First-principles data

The reaction N-GaMe2* + N → N-GaMe(CH2)* + NH (hydrogen abstraction by a radical; following N-H* + GaMe3 → N-GaMe2* + CH4; the grafted Ga is bonded to one N and one NH2 of the surface) on GaN(10-10) slab whose top Ga atoms each carry one NH<sub>2</sub> and whose top N atoms each carry one H (0.99 nm² cell) was studied in r²SCAN+rVV10 (remark: charges from the smooth valence density), where its Bader charge of the reacting C atom at the transition state equals -0.52 e, its Bader charge of the reacting H atom at the transition state equals 0.30 e and its Bader charge of the reacting N atom at the transition state equals -0.31 e. Within r²SCAN+rVV10, the reaction N-Ta(NMe2)4* + N → N-Ta(NMe2)3(NMeCH2)* + NH (hydrogen abstraction by a radical; following N-H* + Ta(NMe2)5 → N-Ta(NMe2)4* + HNMe2; the grafted Ta is bonded to one N of the surface) on TaN(0001) (θ phase), NH-terminated with every next-layer N site filled by NH (0.89 nm² cell) is found to have a Bader charge of the reacting C atom at the transition state of 0.32 e, a Bader charge of the reacting H atom at the transition state of 0.27 e and a Bader charge of the reacting N atom at the transition state of -0.32 e.